## AlTa2W (No. 123)
MS-B86bl results
density of states within about 0.4 eV of the Fermi level: 0.581 states/eV per atom

## CdHgRu4P2 (C2/m), 2 + 2 superlattice
PBEsol results
theoretical band gap: 0.00 eV

## GeTiZr (No. 129)
PET-OMAD-S (machine-learned potential) results
elastic constant C44: 64.39 GPa
highest zone-centre vibration of the computed cell: 300.9 cm⁻¹
Poisson's ratio (Hill average): 0.312

## Ge2HfNi2Si2Zr (No. 25), periodic 1/1 multilayer
r2SCAN+rVV10 results
formation energy: -0.62 eV/atom